Simulation summary

With r²SCAN, we obtain for ZnInGa3 (space group I4mm) (remark: metallic, and in good metals electrons carry most of the heat) a ratio of bulk modulus to shear modulus of 3.02, a longitudinal wave velocity of 3.50 km s⁻¹, a shear wave velocity of 1.68 km s⁻¹, an average sound velocity of 1.89 km s⁻¹, a characteristic Debye temperature Θ of 209 K and a κ_min of 0.53 W/mK.
With r2SCAN+U, we obtain for FeNiSi₂O₆ (space group C2/c) a ratio of bulk modulus to shear modulus of 1.78, a longitudinal wave velocity of 6.73 km s⁻¹, a shear wave velocity of 3.81 km s⁻¹, an average sound velocity of 4.24 km s⁻¹, a characteristic Debye temperature Θ of 578 K and a κ_min of 1.7 W/mK.
Calculations on V₂O₃F₂ (space group P1̄) with r2SCAN+U yield a ratio of bulk modulus to shear modulus of 1.35, a longitudinal wave velocity of 6.06 km s⁻¹, a shear wave velocity of 3.69 km s⁻¹, an average sound velocity of 4.08 km s⁻¹, a characteristic Debye temperature Θ of 551 K and a κ_min of 1.5 W/mK.
Calculations on Co₂Gd₂SrO₇ (space group P2₁) with r2SCAN+U yield a ratio of bulk modulus to shear modulus of 2.52, a longitudinal wave velocity of 5.73 km s⁻¹, a shear wave velocity of 2.92 km s⁻¹, an average sound velocity of 3.27 km s⁻¹, a characteristic Debye temperature Θ of 424 K and a κ_min of 1.2 W/mK.
With r²SCAN, we obtain for K2PaF7 (space group C2/c) a ratio of bulk modulus to shear modulus of 2.72, a longitudinal wave velocity of 3.49 km s⁻¹, a shear wave velocity of 1.73 km s⁻¹, an average sound velocity of 1.94 km s⁻¹, a characteristic Debye temperature Θ of 233 K and a κ_min of 0.63 W/mK.
Calculations on RhTaCa (space group P4/nmm) with r²SCAN (remark: metallic, and in good metals electrons carry most of the heat) yield a ratio of bulk modulus to shear modulus of 2.19, a longitudinal wave velocity of 4.02 km s⁻¹, a shear wave velocity of 2.14 km s⁻¹, an average sound velocity of 2.39 km s⁻¹, a characteristic Debye temperature Θ of 249 K and a κ_min of 0.57 W/mK.
With r²SCAN, we obtain for GaZnAu (space group F4̄3m) (remark: metallic, and in good metals electrons carry most of the heat) a ratio of bulk modulus to shear modulus of 8.31, a longitudinal wave velocity of 3.37 km s⁻¹, a shear wave velocity of 1.08 km s⁻¹, an average sound velocity of 1.24 km s⁻¹, a characteristic Debye temperature Θ of 139 K and a κ_min of 0.44 W/mK.
With r²SCAN, we obtain for Co₃SrP₂ (space group C2/m) (remark: metallic, and in good metals electrons carry most of the heat) a ratio of bulk modulus to shear modulus of 1.43, a longitudinal wave velocity of 5.40 km s⁻¹, a shear wave velocity of 3.25 km s⁻¹, an average sound velocity of 3.59 km s⁻¹, a characteristic Debye temperature Θ of 433 K and a κ_min of 1.1 W/mK.
With r²SCAN, we obtain for CuNi₄La₂Si₃ (space group P4̄m2) (remark: metallic, and in good metals electrons carry most of the heat) a ratio of bulk modulus to shear modulus of 2.85, a longitudinal wave velocity of 5.25 km s⁻¹, a shear wave velocity of 2.57 km s⁻¹, an average sound velocity of 2.89 km s⁻¹, a characteristic Debye temperature Θ of 340 K and a κ_min of 0.91 W/mK.
With r2SCAN+rVV10, we obtain for Ge₃Sb₂O₉ (space group P6₃/m) a ratio of bulk modulus to shear modulus of 1.47, a longitudinal wave velocity of 4.16 km s⁻¹, a shear wave velocity of 2.49 km s⁻¹, an average sound velocity of 2.75 km s⁻¹, a characteristic Debye temperature Θ of 334 K and a κ_min of 0.85 W/mK.
Calculations on Ti₂CBi (space group Pmmn) with r2SCAN+rVV10 (remark: metallic, and in good metals electrons carry most of the heat) yield a ratio of bulk modulus to shear modulus of 1.81, a longitudinal wave velocity of 3.98 km s⁻¹, a shear wave velocity of 2.25 km s⁻¹, an average sound velocity of 2.50 km s⁻¹, a characteristic Debye temperature Θ of 286 K and a κ_min of 0.70 W/mK.
With r²SCAN, we obtain for Y3CoZn (space group P-1) (remark: metallic, and in good metals electrons carry most of the heat) a ratio of bulk modulus to shear modulus of 2.73, a longitudinal wave velocity of 3.76 km s⁻¹, a shear wave velocity of 1.87 km s⁻¹, an average sound velocity of 2.09 km s⁻¹, a characteristic Debye temperature Θ of 216 K and a κ_min of 0.50 W/mK.
With r²SCAN, we obtain for Rb₂SiP₄O₁₃ (space group P1̄) a ratio of bulk modulus to shear modulus of 1.44, a longitudinal wave velocity of 4.68 km s⁻¹, a shear wave velocity of 2.81 km s⁻¹, an average sound velocity of 3.11 km s⁻¹, a characteristic Debye temperature Θ of 384 K and a κ_min of 0.99 W/mK.
Calculations on PtRhW₂ (space group P4/mmm) with r²SCAN (remark: metallic, and in good metals electrons carry most of the heat) yield a ratio of bulk modulus to shear modulus of 1.89, a longitudinal wave velocity of 5.43 km s⁻¹, a shear wave velocity of 3.03 km s⁻¹, an average sound velocity of 3.37 km s⁻¹, a characteristic Debye temperature Θ of 407 K and a κ_min of 1.1 W/mK.
With r²SCAN, we obtain for Ag₅Zr₃ (space group P4/mmm) (remark: metallic, and in good metals electrons carry most of the heat) a ratio of bulk modulus to shear modulus of 2.94, a longitudinal wave velocity of 4.14 km s⁻¹, a shear wave velocity of 2.00 km s⁻¹, an average sound velocity of 2.25 km s⁻¹, a characteristic Debye temperature Θ of 249 K and a κ_min of 0.63 W/mK.
With r²SCAN, we obtain for švenekite (calcium dihydrogen arsenate) a ratio of bulk modulus to shear modulus of 1.80, a longitudinal wave velocity of 4.89 km s⁻¹, a shear wave velocity of 2.77 km s⁻¹, an average sound velocity of 3.08 km s⁻¹, a characteristic Debye temperature Θ of 413 K and a κ_min of 1.2 W/mK.
Calculations on MoN₂F₄ (space group P1̄) with r2SCAN+U+rVV10 yield a ratio of bulk modulus to shear modulus of 1.98, a longitudinal wave velocity of 3.17 km s⁻¹, a shear wave velocity of 1.74 km s⁻¹, an average sound velocity of 1.94 km s⁻¹, a characteristic Debye temperature Θ of 231 K and a κ_min of 0.59 W/mK.
Calculations on Rh₄MnCa₂As₃ (space group P4̄m2) with r²SCAN (remark: metallic, and in good metals electrons carry most of the heat) yield a ratio of bulk modulus to shear modulus of 2.91, a longitudinal wave velocity of 5.09 km s⁻¹, a shear wave velocity of 2.47 km s⁻¹, an average sound velocity of 2.78 km s⁻¹, a characteristic Debye temperature Θ of 318 K and a κ_min of 0.82 W/mK.
With r2SCAN+rVV10, we obtain for C3H2AgN3O3 (space group P21/c) a ratio of bulk modulus to shear modulus of 3.29, a longitudinal wave velocity of 3.96 km s⁻¹, a shear wave velocity of 1.84 km s⁻¹, an average sound velocity of 2.07 km s⁻¹, a characteristic Debye temperature Θ of 283 K and a κ_min of 0.89 W/mK.
Calculations on SrZrO2S (space group P4mm) with r²SCAN yield a ratio of bulk modulus to shear modulus of 2.24, a longitudinal wave velocity of 5.89 km s⁻¹, a shear wave velocity of 3.12 km s⁻¹, an average sound velocity of 3.48 km s⁻¹, a characteristic Debye temperature Θ of 392 K and a κ_min of 0.96 W/mK.
Calculations on Rh₆BaGe₃Si (space group P6̄m2) with r²SCAN (remark: metallic, and in good metals electrons carry most of the heat) yield a ratio of bulk modulus to shear modulus of 2.18, a longitudinal wave velocity of 5.42 km s⁻¹, a shear wave velocity of 2.89 km s⁻¹, an average sound velocity of 3.23 km s⁻¹, a characteristic Debye temperature Θ of 383 K and a κ_min of 0.99 W/mK.
With r²SCAN, we obtain for Ga₄Cu₃RuCa₂ (space group P4̄m2) (remark: metallic, and in good metals electrons carry most of the heat) a ratio of bulk modulus to shear modulus of 2.31, a longitudinal wave velocity of 4.75 km s⁻¹, a shear wave velocity of 2.49 km s⁻¹, an average sound velocity of 2.78 km s⁻¹, a characteristic Debye temperature Θ of 320 K and a κ_min of 0.81 W/mK.
Calculations on Sr2NiO3Cl (space group P4/nmm) with r2SCAN+U (remark: metallic, and in good metals electrons carry most of the heat) yield a ratio of bulk modulus to shear modulus of 1.50, a longitudinal wave velocity of 5.03 km s⁻¹, a shear wave velocity of 2.99 km s⁻¹, an average sound velocity of 3.31 km s⁻¹, a characteristic Debye temperature Θ of 396 K and a κ_min of 0.99 W/mK.
Calculations on NbTaC (space group Pnma) with r²SCAN (remark: metallic, and in good metals electrons carry most of the heat) yield a ratio of bulk modulus to shear modulus of 1.81, a longitudinal wave velocity of 6.25 km s⁻¹, a shear wave velocity of 3.53 km s⁻¹, an average sound velocity of 3.92 km s⁻¹, a characteristic Debye temperature Θ of 485 K and a κ_min of 1.3 W/mK.
With r²SCAN, we obtain for SrBaSi₄O₄N₄ (space group P1) a ratio of bulk modulus to shear modulus of 1.94, a longitudinal wave velocity of 6.51 km s⁻¹, a shear wave velocity of 3.60 km s⁻¹, an average sound velocity of 4.01 km s⁻¹, a characteristic Debye temperature Θ of 503 K and a κ_min of 1.4 W/mK.
With r²SCAN, we obtain for AlNi₄Y₂Ge₃ (space group P4̄m2) (remark: metallic, and in good metals electrons carry most of the heat) a ratio of bulk modulus to shear modulus of 2.32, a longitudinal wave velocity of 5.50 km s⁻¹, a shear wave velocity of 2.88 km s⁻¹, an average sound velocity of 3.22 km s⁻¹, a characteristic Debye temperature Θ of 382 K and a κ_min of 1.0 W/mK.
Calculations on AgPtSc₄ (space group F4̄3m) with r²SCAN (remark: metallic, and in good metals electrons carry most of the heat) yield a ratio of bulk modulus to shear modulus of 3.01, a longitudinal wave velocity of 4.39 km s⁻¹, a shear wave velocity of 2.11 km s⁻¹, an average sound velocity of 2.37 km s⁻¹, a characteristic Debye temperature Θ of 256 K and a κ_min of 0.63 W/mK.
With r2SCAN+rVV10, we obtain for Sn₃Bi₂Te₂S₄ (space group R3̄m) a ratio of bulk modulus to shear modulus of 1.73, a longitudinal wave velocity of 3.33 km s⁻¹, a shear wave velocity of 1.90 km s⁻¹, an average sound velocity of 2.11 km s⁻¹, a characteristic Debye temperature Θ of 208 K and a κ_min of 0.43 W/mK.
With r²SCAN, we obtain for CrHfP (space group Pnma) (remark: metallic, and in good metals electrons carry most of the heat) a ratio of bulk modulus to shear modulus of 1.39, a longitudinal wave velocity of 5.64 km s⁻¹, a shear wave velocity of 3.42 km s⁻¹, an average sound velocity of 3.78 km s⁻¹, a characteristic Debye temperature Θ of 458 K and a κ_min of 1.2 W/mK.
Calculations on SnZr₂P (space group R3m) with r²SCAN (remark: metallic, and in good metals electrons carry most of the heat) yield a ratio of bulk modulus to shear modulus of 2.90, a longitudinal wave velocity of 5.00 km s⁻¹, a shear wave velocity of 2.43 km s⁻¹, an average sound velocity of 2.73 km s⁻¹, a characteristic Debye temperature Θ of 294 K and a κ_min of 0.72 W/mK.
With r2SCAN+U+rVV10, we obtain for CdI2-type VI2 (space group P-3m1) a ratio of bulk modulus to shear modulus of 1.67, a longitudinal wave velocity of 2.67 km s⁻¹, a shear wave velocity of 1.54 km s⁻¹, an average sound velocity of 1.71 km s⁻¹, a characteristic Debye temperature Θ of 159 K and a κ_min of 0.31 W/mK.
Calculations on BaSm2PtO5 (space group P4/mbm) with r²SCAN yield a ratio of bulk modulus to shear modulus of 2.31, a longitudinal wave velocity of 5.02 km s⁻¹, a shear wave velocity of 2.63 km s⁻¹, an average sound velocity of 2.94 km s⁻¹, a characteristic Debye temperature Θ of 358 K and a κ_min of 0.96 W/mK.